Computed values

[r2SCAN] O vacancy with added H near the amorphous ZrO₂/amorphous Al₂O₃ interface, a-ZrO₂ side of interface 1, d = 0.6 Å (remark: one site in one model; the passivant doesn't stay bonded at the defect; a nearby site is lower; a lower state of another sort isn't counted; includes a wider rearrangement of the stack; its depth differs with its charge; the same calculation in HSE06 missed its lab check): E(+3/+1) − EV, with EV of amorphous ZrO₂ = 2.13 eV